Li-Al compound Li3Al2 (R-3m), under biaxial strain of +3% in the (0001) plane | RPBE | cell volume per atom 18 Å³/atom